Si–H bond oxidation in SiH$_3$-H by aqueous H$_2$O$_2$, concerted oxidation with 3 additional explicit waters, etchant concentration 1 mol L⁻¹
functional: ωB97M-V/SMD//B3LYP-D4
remark: this method missed its lab check
Gibbs free energy of association of the separated reactants into the reactant complex at 25 °C: 24.6 kJ mol⁻¹
ΔG(separated reactants → TS, 25 °C) for concerted formation of Si–O and H–O and cleavage of Si–H and O–O: 141.4 kJ mol⁻¹
ΔG$_{PC}$ relative to isolated reactants (T = 25 °C): -400.9 kJ mol⁻¹

Ga–O bond cleavage in Ga(OH)$_2$(H$_2$O)-OGa(OH)$_2$(H$_2$O) (a cluster model of Ga$_2$O$_3$) by H$_2$O$_2$ in aqueous solution with the reagent's O–O bond left intact, 3 added explicit waters, c(etchant) = 1 mol/L, via initial addition of the new group to the metal
functional: LC-ωPBE-D3(BJ)/SMD//B3LYP-D4
remark: this method missed its lab check; includes the metal's uptake of water; the metal may hold too few waters; forms with a further bridge, which can be much lower, were left out
Gibbs free energy of association of the separated reactants into the reactant complex at 25 °C: -1.3 kJ mol⁻¹
relative Gibbs energy of intermediate 1 (bond intact, new group other than H2O on the metal center, 25 °C, separated reactants = 0): 20.1 kJ mol⁻¹
ΔG(separated reactants → Int2) at 25 °C, with the bond still intact and a new ligand other than water on the metal: 3.4 kJ mol⁻¹
ΔG‡ for Ga-O bond cleavage via TS3 measured from the separated reactants at 25 °C: 39.3 kJ mol⁻¹
ΔG$_{PC}$ relative to isolated reactants (T = 25 °C): 18.8 kJ mol⁻¹

the aqueous cleavage of the Si-N bond of Si(OSiH3)2(NH2)-NHSiH3 (a cluster model of silicon oxynitride) by F⁻, 3 further explicit waters, etchant at 1 mol/L, associative path
functional: ωB97M-V/SMD//B3LYP-D4
remark: this method missed its lab check
Gibbs free energy of association of the separated reactants into the reactant complex at 25 °C: 32.3 kJ mol⁻¹
G(TS1) − G(separated reactants) for Si–F formation at 25 °C: 40.1 kJ mol⁻¹
ΔG for forming the first intermediate, an adduct, from the separate reactants at 25 °C: 24.0 kJ mol⁻¹
G$_{rel}$ of the 2nd TS (H transfer, 25 °C, reference: reactants at infinite separation): 49.2 kJ mol⁻¹
G(INT2, adduct) − G(separated reactants) at 25 °C: 41.3 kJ mol⁻¹
G$_{rel}$ of TS3 (Si–O formation + H transfer, 25 °C, zero at isolated reactants): 82.2 kJ mol⁻¹

aqueous cleavage of the Si-H bond of Si(SiH3)(PH2)(OH)-H (a cluster model of silicon with phosphorus) by HF2⁻, 1 M etchant, 3 more waters treated explicitly, associative channel
functional: r2SCAN-D4/SMD//B3LYP-D4
remark: this method missed its lab check
Gibbs free energy of association of the separated reactants into the reactant complex at 25 °C: 14.8 kJ mol⁻¹
G(TS1) − G(separated reactants) for Si–F formation at 25 °C: 49.7 kJ mol⁻¹
ΔG(INT) vs. separated reactants (adduct, 25 °C): 33.8 kJ mol⁻¹
ΔG$_{TS2}$ (Si-H breaking + H transfer, T = 25 °C, relative to the free reactants): 38.9 kJ mol⁻¹
ΔG$_{PC}$ relative to isolated reactants (T = 25 °C): -81.9 kJ mol⁻¹

the aqueous cleavage of the Si-N bond of Si(NHSiH3)2F-NHSiH3 (a cluster model of silicon nitride) by OH⁻, 3 further explicit waters, etchant at 1 mol/L, associative path
functional: DLPNO-CCSD(T)/CBS//B3LYP-D4 plus ωB97M-V/SMD solvation
remark: this method missed its lab check
Gibbs free energy of association of the separated reactants into the reactant complex at 25 °C: 35.1 kJ mol⁻¹
ΔG at 25 °C from the separated reactants to the first transition state (Si–O bond formation with hydrogen transfer): 58.0 kJ mol⁻¹
ΔG for forming the first intermediate, an adduct, from the separate reactants at 25 °C: -14.3 kJ mol⁻¹
G(INT2, adduct) − G(separated reactants) at 25 °C: 26.3 kJ mol⁻¹
relative Gibbs energy of TS3 (Si-N scission and H transfer, 25 °C, separated reactants = 0): 27.6 kJ mol⁻¹
ΔG$_{PC}$ relative to isolated reactants (T = 25 °C): -33.6 kJ mol⁻¹

aqueous cleavage of the B-N bond of B(OH)2-NHB(NH2)2 (a cluster model of boron nitride) by OH⁻, 1 M etchant, 3 more waters treated explicitly, associative channel
functional: ωB97M-V/SMD//B3LYP-D4
remark: this method missed its lab check
Gibbs free energy of association of the separated reactants into the reactant complex at 25 °C: 3.0 kJ mol⁻¹
ΔG at 25 °C from the separated reactants to the first transition state (B–O bond formation with hydrogen transfer): 62.3 kJ mol⁻¹
ΔG for forming the first intermediate, an adduct, from the separate reactants at 25 °C: 22.5 kJ mol⁻¹
G$_{rel}$ of the 2nd TS (H transfer, 25 °C, reference: reactants at infinite separation): 40.5 kJ mol⁻¹
G(INT2, adduct) − G(separated reactants) at 25 °C: 25.4 kJ mol⁻¹
ΔG‡ for B-N bond cleavage via TS3 measured from the separated reactants at 25 °C: 35.8 kJ mol⁻¹

aqueous oxidation of the Si-H bond of Si(BH3⁻)(SiH3)(OH)-H (a cluster model of silicon with boron) by H2O2, concerted oxidation with 3 additional explicit waters, etchant concentration 1 mol L⁻¹
functional: ωB97M-V/SMD//B3LYP-D4
remark: this method missed its lab check
Gibbs free energy of association of the separated reactants into the reactant complex at 25 °C: 24.6 kJ mol⁻¹
ΔG$_{PC}$ relative to isolated reactants (T = 25 °C): -419.8 kJ mol⁻¹

aqueous cleavage of the Si-B bond of SiH2(OH)-BH3⁻ (a cluster model of boron-doped silicon) by F⁻, 3 more waters included explicitly, 1 mol dm⁻³ etchant, proceeds directly with no adduct
functional: ωB97M-V/SMD//B3LYP-D4
remark: this method missed its lab check; continuum solvation is poor at so high a charge
Gibbs free energy of association of the separated reactants into the reactant complex at 25 °C: 24.6 kJ mol⁻¹
G$_{rel}$ of the first TS (H transfer) at 25 °C, referenced to the free reactants: 158.0 kJ mol⁻¹
Gibbs free energy of the intermediate (bond intact) relative to the separated reactants at 25 °C: 74.6 kJ mol⁻¹
Gibbs energy of the second transition state relative to the separated reactants (Si-F forms and Si-B breaks, 25 °C): 90.4 kJ/mol
ΔG$_{PC}$ relative to isolated reactants (T = 25 °C): -57.8 kJ mol⁻¹

cleavage of the Ge–Ge bond in GeH(GeH$_3$)(OH)-GeH$_3$ (Ge cluster model) by F⁻ in aqueous solution, 3 more waters included explicitly, 1 mol dm⁻³ etchant, proceeds directly with no adduct
functional: LC-ωPBE-D3(BJ)/SMD//B3LYP-D4
remark: this method missed its lab check
Gibbs free energy of association of the separated reactants into the reactant complex at 25 °C: 31.2 kJ mol⁻¹
G$_{rel}$ of the first TS (Ge-F forming, Ge-Ge breaking) at 25 °C, referenced to the free reactants: 137.5 kJ mol⁻¹
Gibbs free energy of the intermediate (bond cleaved, new group on the central atom) relative to the separated reactants at 25 °C: 128.9 kJ mol⁻¹
G$_{rel}$ of the 2nd TS (H transfer, 25 °C, reference: reactants at infinite separation): 138.9 kJ mol⁻¹
ΔG$_{PC}$ relative to isolated reactants (T = 25 °C): 54.1 kJ mol⁻¹

the aqueous cleavage of the Si-Si bond of SiH2(SiH3)-SiH3 (a cluster model of silicon) by H3PO4, 3 further explicit waters, etchant at 1 mol/L, direct path with no adduct
functional: PBE0-D3(BJ)/SMD//B3LYP-D4
remark: this method missed its lab check
Gibbs free energy of association of the separated reactants into the reactant complex at 25 °C: 29.0 kJ mol⁻¹
Gibbs energy of activation Δ‡G at 25 °C referenced to the separated reactants (Si–O bond making, Si–Si bond breaking, 2 hydrogen transfers): 132.5 kJ mol⁻¹
ΔG$_{PC}$ relative to isolated reactants (T = 25 °C): -23.5 kJ mol⁻¹

the aqueous cleavage of the Si-N bond of Si(NH2)3-NH2 (a cluster model of silicon nitride) by HF, 3 further explicit waters, etchant at 1 mol/L, associative path
functional: r2SCAN-D4/SMD//B3LYP-D4
remark: this method missed its lab check
Gibbs free energy of association of the separated reactants into the reactant complex at 25 °C: -9.1 kJ mol⁻¹
G(TS1) − G(separated reactants) for Si–F formation at 25 °C: 3.0 kJ mol⁻¹
ΔG(INT) vs. separated reactants (adduct, 25 °C): -55.0 kJ mol⁻¹
free energy of the second transition state (Si–N bond breaking) relative to the isolated reactants at 25 °C: -34.2 kJ mol⁻¹
ΔG$_{PC}$ relative to isolated reactants (T = 25 °C): -105.3 kJ mol⁻¹

cleavage of the Si–H bond in SiH(SiH$_3$)$_2$-H (Si cluster model) by aqueous OH⁻, 1 M etchant, 4 more waters treated explicitly, associative channel
functional: r2SCAN-D4/SMD//B3LYP-D4
remark: this method missed its lab check
Gibbs free energy of association of the separated reactants into the reactant complex at 25 °C: 28.7 kJ mol⁻¹
G(TS1) − G(separated reactants) for Si–O formation at 25 °C: 47.6 kJ mol⁻¹
ΔG for forming the first intermediate, an adduct, from the separate reactants at 25 °C: 40.8 kJ mol⁻¹
free energy of the second transition state (Si–H bond breaking) relative to the isolated reactants at 25 °C: 65.0 kJ mol⁻¹
free energy of intermediate 2, with the bond cleaved and a new group on the centre, relative to the isolated reactants at 25 °C: 50.4 kJ mol⁻¹
ΔG$_{PC}$ relative to isolated reactants (T = 25 °C): -59.2 kJ mol⁻¹

aqueous cleavage of the Ge-O bond of Ge(GeH3)3-OH (a cluster model of germanium) by F⁻, 1 M etchant, 3 more waters treated explicitly, associative channel
functional: ωB97M-V/SMD//B3LYP-D4
remark: this method missed its lab check
Gibbs free energy of association of the separated reactants into the reactant complex at 25 °C: 27.9 kJ mol⁻¹
ΔG(INT) vs. separated reactants (adduct, 25 °C): 43.7 kJ mol⁻¹
ΔG(TS2, Ge–O cleavage + H transfer) vs. separated reactants at 25 °C: 75.0 kJ mol⁻¹
ΔG$_{PC}$ relative to isolated reactants (T = 25 °C): 55.7 kJ mol⁻¹

aqueous cleavage of the Ge-Ge bond of GeH3-GeH3 (a cluster model of germanium) by HF2⁻, 3 more waters included explicitly, 1 mol dm⁻³ etchant, proceeds directly with no adduct
functional: LC-ωPBE-D3(BJ)/SMD//B3LYP-D4
remark: this method missed its lab check
Gibbs free energy of association of the separated reactants into the reactant complex at 25 °C: 28.9 kJ mol⁻¹
Gibbs free energy of the intermediate (bond cleaved, new group on the central atom) relative to the separated reactants at 25 °C: 166.1 kJ mol⁻¹
ΔG$_{PC}$ relative to isolated reactants (T = 25 °C): 31.5 kJ mol⁻¹

aqueous cleavage of the Si-O bond of SiF2-O in the ring SiF2O(SiH2O)4 (a cluster model of SiO2) by water, neat H₂O, associative path, 3 added explicit H₂O
functional: LC-ωPBE-D3(BJ)/SMD//B3LYP-D4
remark: this method missed its lab check
Gibbs free energy of association of the separated reactants into the reactant complex at 25 °C: 23.4 kJ mol⁻¹
G(TS1) − G(separated reactants) for Si–O formation at 25 °C: 38.7 kJ mol⁻¹
ΔG for forming the first intermediate, an adduct, from the separate reactants at 25 °C: 18.9 kJ mol⁻¹
G(INT2, adduct) − G(separated reactants) at 25 °C: 30.5 kJ mol⁻¹
G$_{rel}$ of the 3rd intermediate (adduct, T = 25 °C, zero at isolated reactants): 37.0 kJ mol⁻¹
ΔG$_{PC}$ relative to isolated reactants (T = 25 °C): 25.5 kJ mol⁻¹

wet-etch step in which aqueous F⁻ breaks the Si-O bond of the SiO$_2$ cluster model Si(OH)F$_2$-OSiH$_3$, 1 M etchant, 2 more waters treated explicitly, associative channel
functional: r2SCAN-D4/SMD//B3LYP-D4
remark: this method missed its lab check
Gibbs free energy of association of the separated reactants into the reactant complex at 25 °C: -13.2 kJ mol⁻¹
G(TS1) − G(separated reactants) for Si–F formation at 25 °C: -1.0 kJ mol⁻¹
ΔG for forming the first intermediate, an adduct, from the separate reactants at 25 °C: -31.5 kJ mol⁻¹
G(INT2, adduct) − G(separated reactants) at 25 °C: -1.6 kJ mol⁻¹
relative Gibbs energy of transition state 3 (Si-O cleavage and 2 H transfers, separated reactants = 0, 25 °C): 30.1 kJ mol⁻¹
ΔG$_{PC}$ relative to isolated reactants (T = 25 °C): -27.9 kJ mol⁻¹

reaction in which H$_3$PO$_4$ cleaves the Ti–N bond of Ti(OH)$_3$-NHTi(OH)$_3$, a model fragment of an oxidised titanium nitride surface, in an aqueous medium, 3 added explicit waters, c(etchant) = 1 mol/L, via initial addition of the new group to the metal
functional: ωB97M-V/SMD//B3LYP-D4
remark: this method missed its lab check; includes the metal's uptake of water; the metal may hold too few waters; forms with a further bridge, which can be much lower, were left out
Gibbs free energy of association of the separated reactants into the reactant complex at 25 °C: -15.9 kJ mol⁻¹
G(TS1) − G(separated reactants) for Ti–O formation at 25 °C: -4.9 kJ mol⁻¹
relative Gibbs energy ΔG of the intermediate (bond uncleaved, incoming non-water group bound to the metal, 25 °C, separated reactants as zero): -64.5 kJ mol⁻¹
free energy of the second transition state (Ti–N bond breaking) relative to the isolated reactants at 25 °C: -22.7 kJ mol⁻¹
ΔG$_{PC}$ relative to isolated reactants (T = 25 °C): -76.5 kJ mol⁻¹

aqueous cleavage of the B-O bond of B(OH)2-OPO(OH)2 (a cluster model of borophosphosilicate glass) by water (helped by H3PO4), 1 M etchant, 3 more waters treated explicitly, associative channel
functional: LC-ωPBE-D3(BJ)/SMD//B3LYP-D4
remark: this method missed its lab check
Gibbs free energy of association of the separated reactants into the reactant complex at 25 °C: -5.6 kJ mol⁻¹
G(TS1) − G(separated reactants) for B–O formation at 25 °C: 20.1 kJ mol⁻¹
ΔG for forming the first intermediate, an adduct, from the separate reactants at 25 °C: -17.9 kJ mol⁻¹
G(INT2, adduct) − G(separated reactants) at 25 °C: -7.7 kJ mol⁻¹
ΔG‡ for B-O bond cleavage via TS3 measured from the separated reactants at 25 °C: 17.1 kJ mol⁻¹
ΔG$_{PC}$ relative to isolated reactants (T = 25 °C): -24.4 kJ mol⁻¹

bond-cleaving attack of HF, accompanied by H$_3$PO$_4$, on the Si–N bond of the Si3N4 cluster model Si(NHSiH$_3$)$_2$F-NHSiH$_3$ in water, extra explicit H2O: 3, etchant: 1 mol/L, preassociated, mechanism: associative
functional: LC-ωPBE-D3(BJ)/SMD//B3LYP-D4
remark: this method missed its lab check
Gibbs free energy of association of the separated reactants into the reactant complex at 25 °C: 16.0 kJ mol⁻¹
ΔG at 25 °C from the separated reactants to the first transition state (Si–F bond formation with hydrogen transfer): 42.1 kJ mol⁻¹
ΔG for forming the first intermediate, an adduct, from the separate reactants at 25 °C: -11.7 kJ mol⁻¹
free energy of the second transition state (2 hydrogen transfers) with respect to the isolated reactants at 25 °C: 4.1 kJ mol⁻¹
G(INT2, adduct) − G(separated reactants) at 25 °C: -3.3 kJ mol⁻¹
ΔG(TS3, Si–O formation) vs. separated reactants at 25 °C: 11.3 kJ mol⁻¹

wet-etch step in which aqueous HF$_2$⁻ and NH$_4$⁺ together break the Mo-O bond of the MoO$_3$ model MoO$_2$(OH)-OMoO$_2$OH, pathway with the new ligand coordinating to the metal first, 3 additional explicit waters, preformed etchant complex at 1 mol/L
functional: ωB97M-V/SMD//B3LYP-D4
remark: this method missed its lab check; includes the metal's uptake of water; the metal may hold too few waters; forms with a further bridge, which can be much lower, were left out
Gibbs free energy of association of the separated reactants into the reactant complex at 25 °C: 6.4 kJ mol⁻¹
ΔG at 25 °C from the separated reactants to the first transition state (Mo–F bond formation with hydrogen transfer): 17.2 kJ mol⁻¹
relative Gibbs energy ΔG of the intermediate (bond uncleaved, incoming non-water group bound to the metal, 25 °C, separated reactants as zero): -1.1 kJ mol⁻¹
ΔG$_{PC}$ relative to isolated reactants (T = 25 °C): 13.6 kJ mol⁻¹

aqueous cleavage of the Si-N bond of Si(OSi(OH)3)(OH)2-NHSiH3 (a cluster model of nitride with silica on it) by HF, 1 M etchant, 3 more waters treated explicitly, associative channel
functional: ωB97M-V/C-PCM//B3LYP-D4
remark: this method missed its lab check
Gibbs free energy of association of the separated reactants into the reactant complex at 25 °C: 24.3 kJ mol⁻¹
G(TS1) − G(separated reactants) for Si–F formation at 25 °C: 36.8 kJ mol⁻¹
ΔG(INT) vs. separated reactants (adduct, 25 °C): -19.3 kJ mol⁻¹
free energy of the second transition state (Si–N bond breaking) relative to the isolated reactants at 25 °C: -2.2 kJ mol⁻¹
ΔG$_{PC}$ relative to isolated reactants (T = 25 °C): -35.7 kJ mol⁻¹

water-induced Si–Si backbond rupture in an aqueous medium at a Si(100) site modeled as SiHF-Si on an edge of a Si10 cage with H termination, neat H₂O, associative path, 3 added explicit H₂O
functional: ωB97M-V/SMD//B3LYP-D4
remark: this method missed its lab check
Gibbs free energy of association of the separated reactants into the reactant complex at 25 °C: 22.6 kJ mol⁻¹
ΔG(separated reactants → TS1) for Si-O formation with 2 H transfers at 25 °C: 65.0 kJ mol⁻¹
ΔG for forming the first intermediate, an adduct, from the separate reactants at 25 °C: 57.7 kJ mol⁻¹
relative Gibbs energy of TS2 (Si-Si cleavage, 25 °C, separated reactants = 0): 72.9 kJ mol⁻¹
free energy of intermediate 2, with the bond cleaved and a new group on the centre, relative to the isolated reactants at 25 °C: 64.6 kJ mol⁻¹
G(TS3, 2 H transfers) − ΣG(isolated reactants) at 25 °C: 71.5 kJ mol⁻¹

Ga-O bond scission by aqueous OH⁻ in Ga(OH)$_2$(H$_2$O)-OSi(OH)$_3$ (a model cluster for Ga silicate), extra explicit H2O: 3, etchant: 1 mol/L, reaction type: hydrolysis
functional: r2SCAN-D4/SMD//B3LYP-D4
remark: this method missed its lab check; includes the metal's uptake of water; the metal may hold too few waters; forms with a further bridge, which can be much lower, were left out
Gibbs free energy of association of the separated reactants into the reactant complex at 25 °C: -77.8 kJ mol⁻¹
Gibbs energy of the transition state relative to the separated reactants (Ga-O breaks and 2 H transfers, 25 °C): -28.6 kJ/mol
ΔG$_{PC}$ relative to isolated reactants (T = 25 °C): -63.5 kJ mol⁻¹

oxidation of the Si–Si bond in the silicon cluster model Si(OH)$_2$F-SiH$_3$ by HO$_2$⁻ in aqueous solution, 3 more waters included explicitly, 1 mol dm⁻³ etchant, oxidation proceeds stepwise
functional: r2SCAN-D4/SMD//B3LYP-D4
remark: this method missed its lab check
Gibbs free energy of association of the separated reactants into the reactant complex at 25 °C: -30.4 kJ mol⁻¹
G(TS1) − G(separated reactants) for Si–O formation at 25 °C: -4.0 kJ mol⁻¹
ΔG(INT) vs. separated reactants (adduct, 25 °C): -33.8 kJ mol⁻¹
Gibbs free energy of TS2 (Si–O formation, Si–Si and O–O cleavage, H transfer) relative to the separated reactants at 25 °C: -33.0 kJ mol⁻¹
ΔG$_{PC}$ relative to isolated reactants (T = 25 °C): -562.4 kJ mol⁻¹